crystal & symmetry & system & functional & result \\
\hline
trigonal AsSbZn & P3m1, No. 156 & (0001) plane strained biaxially by -3% & DFT (LDA) & density of electronic states g(E) within roughly 0.2 eV on either side of the Fermi level 0.347 states/eV per atom; mean Fermi speed 9.984 10⁵ m/s \\
tetragonal Se$_{2}$V$_{5}$ & I4/mmm, No. 139 & shear strain of +1.5% between the [100] and [001] directions & HSE12 & density of electronic states g(E) within roughly 0.2 eV on either side of the Fermi level 0.488 states/eV per atom \\